Calculated properties

Ti3AlN (space group Cmcm) | r2SCAN | magnetic moment 0.00 Bohr magnetons per atom
Cs2NiAs2 (space group #72) | r2SCAN | magnetic moment 0.00 Bohr magnetons per atom
A15 Nb3Sn (space group Pm-3n) | PBE | magnetic moment 0.00 Bohr magnetons per atom
baddeleyite-type TaON | r2SCAN+rVV10 | magnetic moment 0.00 Bohr magnetons per atom